Ca3Pd4Si4 (Immm) / r2SCAN meta-GGA / magnetic moment per atom 0.00 μ_B/atom
Zr2SnO6 (C2/m, #12) / PBE0 / theoretical band gap 5.49 eV